Crystal  System  Functional  Remark  log10[uptake rate on W(110) / uptake rate on SiO2] at 150 °C  log10[uptake rate on W(110) / uptake rate on SiO2] at 250 °C
clean tungsten (110) versus OH-terminated amorphous SiO2 (4.1 OH/nm²)  initial uptake of HfCl4 after the inhibitor 2,2,6,6-tetramethyl-3,5-heptanedione (enol) (100 Pa; a full layer wherever it stays), P_prec = 10 Pa  transition-state theory on rev-vdW-DF2//r2SCAN+rVV10 (no better than guessing on published processes)  this method missed its lab check on sticking probabilities; first steps on ideal surfaces, not a film's selectivity; one patch of a glass that a learned potential made; the slab has a lower form; this approach missed its lab check on selectivity; uptake on SiO2 is rough; uptake on W(110) is rough  -10.2  -8.8